[r²SCAN+rVV10] AsS₂ [C2, monoclinic]: single-crystal elastic constant C11 = 101 GPa, single-crystal elastic constant C12 = 22.5 GPa, single-crystal elastic constant C13 = 14.1 GPa, single-crystal elastic constant C22 = 27.2 GPa, single-crystal elastic constant C23 = 5.5 GPa, single-crystal elastic constant C33 = 23.0 GPa
[DFT (r2SCAN)] Sr₂Ag₇Sn [P-4m2, tetragonal]: single-crystal elastic constant C11 = 60.7 GPa, single-crystal elastic constant C12 = 48.8 GPa, single-crystal elastic constant C13 = 59.1 GPa, single-crystal elastic constant C33 = 84.4 GPa, single-crystal elastic constant C44 = 14.9 GPa, single-crystal elastic constant C66 = 14.3 GPa
[DFT (r2SCAN)] Fe2Ni3Pd2 [C2/m]: single-crystal elastic constant C11 = 256 GPa, single-crystal elastic constant C12 = 161 GPa, single-crystal elastic constant C13 = 128 GPa, single-crystal elastic constant C22 = 219 GPa, single-crystal elastic constant C23 = 182 GPa, single-crystal elastic constant C33 = 290 GPa
[DFT (r2SCAN)] Sc8GeAs3Te4 [R-3m]: single-crystal elastic constant C11 = 143 GPa, single-crystal elastic constant C12 = 39.0 GPa, single-crystal elastic constant C13 = 49.6 GPa, single-crystal elastic constant C33 = 130 GPa, single-crystal elastic constant C44 = 60.5 GPa, single-crystal elastic constant C14 = -15.7 GPa
[r²SCAN+rVV10] Ge₂SeS [Pmc2₁, orthorhombic]: single-crystal elastic constant C44 = 18.6 GPa, single-crystal elastic constant C55 = 20.5 GPa, single-crystal elastic constant C66 = 40.7 GPa
[DFT (r2SCAN)] Sc₁₂Cu₅In [Immm, orthorhombic]: single-crystal elastic constant C11 = 118 GPa, single-crystal elastic constant C12 = 50.4 GPa, single-crystal elastic constant C13 = 46.0 GPa, single-crystal elastic constant C22 = 116 GPa, single-crystal elastic constant C23 = 63.5 GPa, single-crystal elastic constant C33 = 119 GPa
[r²SCAN+U] Sr₂FeO₃Cl [P4/nmm, tetragonal]: single-crystal elastic constant C11 = 156 GPa, single-crystal elastic constant C12 = 83.1 GPa, single-crystal elastic constant C13 = 41.8 GPa, single-crystal elastic constant C33 = 82.8 GPa, single-crystal elastic constant C44 = 44.8 GPa, single-crystal elastic constant C66 = 81.6 GPa
[DFT (r2SCAN)] Ba₂AuGeSi₂ [Fmmm, orthorhombic]: single-crystal elastic constant C44 = 33.9 GPa, single-crystal elastic constant C55 = 49.2 GPa, single-crystal elastic constant C66 = 32.9 GPa
[DFT (r2SCAN)] Ti₂Cr₃Si [P6₃/mmc, hexagonal]: single-crystal elastic constant C11 = 282 GPa, single-crystal elastic constant C12 = 166 GPa, single-crystal elastic constant C13 = 132 GPa, single-crystal elastic constant C33 = 378 GPa, single-crystal elastic constant C44 = 78.7 GPa
[DFT (r2SCAN)] MgB [Fmmm, orthorhombic] (remark: elastically unstable): single-crystal elastic constant C44 = -18.5 GPa, single-crystal elastic constant C55 = 42.3 GPa, single-crystal elastic constant C66 = 131 GPa
[DFT (r2SCAN)] Ni8RhSe8 [Fm-3m]: single-crystal elastic constant C11 = 165 GPa, single-crystal elastic constant C12 = 76.6 GPa, single-crystal elastic constant C44 = 39.3 GPa
[DFT (r2SCAN)] Mo₂Pd₈Cu [C2/m, monoclinic]: single-crystal elastic constant C46 = -2.1 GPa
[DFT (r2SCAN)] NiPtSi [P4/nmm, tetragonal]: single-crystal elastic constant C11 = 301 GPa, single-crystal elastic constant C12 = 189 GPa, single-crystal elastic constant C13 = 177 GPa, single-crystal elastic constant C33 = 403 GPa, single-crystal elastic constant C44 = 73.1 GPa, single-crystal elastic constant C66 = 99.2 GPa
[r²SCAN+U] SnMoO₂ [P2/c, monoclinic]: single-crystal elastic constant C46 = -9.1 GPa
[r²SCAN+rVV10] ZnTiF₆·6H₂O [R-3, rhombohedral]: single-crystal elastic constant C15 = -1.2 GPa
[DFT (r2SCAN)] CaZn5 [P6/mmm]: single-crystal elastic constant C11 = 122 GPa, single-crystal elastic constant C12 = 46.4 GPa, single-crystal elastic constant C13 = 37.9 GPa, single-crystal elastic constant C33 = 176 GPa, single-crystal elastic constant C44 = 52.6 GPa
[DFT (r2SCAN)] Na₂NpHfN₄ [P2/m, monoclinic]: single-crystal elastic constant C44 = 34.2 GPa, single-crystal elastic constant C55 = 37.8 GPa, single-crystal elastic constant C66 = 80.3 GPa, single-crystal elastic constant C15 = 2.5 GPa, single-crystal elastic constant C25 = -8.5 GPa, single-crystal elastic constant C35 = -3.2 GPa
[r²SCAN+U+rVV10] Mn₄SiO₄(TeO₃)Cl₂ [P2₁/m, monoclinic]: single-crystal elastic constant C44 = 6.4 GPa, single-crystal elastic constant C55 = 28.0 GPa, single-crystal elastic constant C66 = 32.4 GPa, single-crystal elastic constant C15 = -8.6 GPa, single-crystal elastic constant C25 = -3.2 GPa, single-crystal elastic constant C35 = -4.2 GPa
[DFT (r2SCAN)] Ba2RuOF6 [Cc]: single-crystal elastic constant C44 = 33.1 GPa, single-crystal elastic constant C55 = 51.1 GPa, single-crystal elastic constant C66 = 30.3 GPa, single-crystal elastic constant C15 = -24.5 GPa, single-crystal elastic constant C25 = 8.1 GPa, single-crystal elastic constant C35 = -36.9 GPa
[DFT (r2SCAN)] BaAg(SeO₄)₂ [P-1, triclinic]: single-crystal elastic constant C45 = 1.0 GPa, single-crystal elastic constant C46 = -1.8 GPa, single-crystal elastic constant C56 = -11.9 GPa
[DFT (r2SCAN)] Sr₃Mg₂Zn₄ [C2/m, monoclinic]: single-crystal elastic constant C11 = 38.6 GPa, single-crystal elastic constant C12 = 36.0 GPa, single-crystal elastic constant C13 = 19.1 GPa, single-crystal elastic constant C22 = 44.8 GPa, single-crystal elastic constant C23 = 28.8 GPa, single-crystal elastic constant C33 = 41.2 GPa
[r²SCAN+U] YTiO₃ [Cc, monoclinic]: single-crystal elastic constant C46 = -1.3 GPa
[r²SCAN+rVV10] Tl₄SnSe₃ [I4/mcm, tetragonal]: single-crystal elastic constant C11 = 64.3 GPa, single-crystal elastic constant C12 = 28.4 GPa, single-crystal elastic constant C13 = 30.1 GPa, single-crystal elastic constant C33 = 52.3 GPa, single-crystal elastic constant C44 = 22.9 GPa, single-crystal elastic constant C66 = 18.2 GPa
[DFT (r2SCAN)] CaGaB3O7 [Cmme]: single-crystal elastic constant C11 = 336 GPa, single-crystal elastic constant C12 = 117 GPa, single-crystal elastic constant C13 = 70.4 GPa, single-crystal elastic constant C22 = 461 GPa, single-crystal elastic constant C23 = 87.7 GPa, single-crystal elastic constant C33 = 405 GPa
[DFT (r2SCAN)] TmNiGa₂ [Cmcm, orthorhombic]: single-crystal elastic constant C11 = 197 GPa, single-crystal elastic constant C12 = 75.9 GPa, single-crystal elastic constant C13 = 106 GPa, single-crystal elastic constant C22 = 166 GPa, single-crystal elastic constant C23 = 49.7 GPa, single-crystal elastic constant C33 = 176 GPa
[DFT (r2SCAN)] LaMg₄Ag₂ [P4₂/mnm, tetragonal]: single-crystal elastic constant C11 = 69.1 GPa, single-crystal elastic constant C12 = 41.2 GPa, single-crystal elastic constant C13 = 41.2 GPa, single-crystal elastic constant C33 = 85.6 GPa, single-crystal elastic constant C44 = 32.3 GPa, single-crystal elastic constant C66 = 18.5 GPa
[DFT (r2SCAN)] ScMn₂ [Fd-3m, cubic]: single-crystal elastic constant C11 = 128 GPa, single-crystal elastic constant C12 = 29.6 GPa, single-crystal elastic constant C44 = 60.3 GPa
[r²SCAN+rVV10] Ag(C₆H₆N₄)(PF₆) [P-1, triclinic]: single-crystal elastic constant C45 = -1.9 GPa, single-crystal elastic constant C46 = -4.9 GPa, single-crystal elastic constant C56 = 0.5 GPa
[DFT (r2SCAN)] Zr3NiIr2GaAl2 [Amm2]: single-crystal elastic constant C11 = 197 GPa, single-crystal elastic constant C12 = 150 GPa, single-crystal elastic constant C13 = 151 GPa, single-crystal elastic constant C22 = 256 GPa, single-crystal elastic constant C23 = 100 GPa, single-crystal elastic constant C33 = 255 GPa
[DFT (r2SCAN)] Hf6AlN [R-3]: single-crystal elastic constant C15 = -19.8 GPa
[DFT (r2SCAN)] RhZr3S6 [R-3]: single-crystal elastic constant C11 = 146 GPa, single-crystal elastic constant C12 = 38.2 GPa, single-crystal elastic constant C13 = 42.2 GPa, single-crystal elastic constant C33 = 127 GPa, single-crystal elastic constant C44 = 43.6 GPa, single-crystal elastic constant C14 = -0.3 GPa
[DFT (r2SCAN)] Ag₄Zn₃In [Immm, orthorhombic]: single-crystal elastic constant C44 = 3.8 GPa, single-crystal elastic constant C55 = 51.5 GPa, single-crystal elastic constant C66 = 53.0 GPa